Computed values

Crystal, Symmetry, System, Method, Remark, Defect formation energy [eV]
Ta4N5, I4/m, "neutral Ta vacancy, removed Ta referred to the pure element", r2SCAN+rVV10 on rescaled r2SCAN geometries, not checked against measurements, 2.14